Simulation summary

* gas-phase silylation reaction MoO2I2 + Si2H6 → MoO2(SiH3)I + SiH3I: r2SCAN-D4//ωB97X-D3(BJ) (remark: not checked against measurements; DFT didn't confirm the whole path; part of the path wasn't followed, so the barrier may be higher) transition-state enthalpy at 298 K (relative to the separated reactants, singlet path) 131.6 kJ/mol
* gas-phase silylation reaction PtCl2(CO)2 + Si2H6 → Pt(SiH3)Cl(CO)2 + SiH3Cl: r2SCAN-D4//ωB97X-D3(BJ) (remark: not checked against measurements; a far lower saddle may exist) transition-state enthalpy at 298 K (relative to the separated reactants, singlet path, step 1 of 2) 109.2 kJ/mol
* vapor-phase conversion of NbCl5 and AlH3 into NbHCl4 and AlH2Cl by exchange of ligands: r2SCAN-D4//ωB97X-D3(BJ) (remark: not checked against measurements) transition-state enthalpy at 298 K (relative to the separated reactants, singlet path, step 2 of 2) -100.7 kJ/mol
* gas-phase ligand exchange Cu(iPr-amd) + AlH(CH3)2 → CuH + Al(iPr-amd)(CH3)2, iPr-amd: N,N'-diisopropylacetamidinate: r2SCAN-D4//ωB97X-D3(BJ) (remark: not checked against measurements) transition-state enthalpy at 298 K (relative to the separated reactants, singlet path, step 2 of 2) -259.0 kJ/mol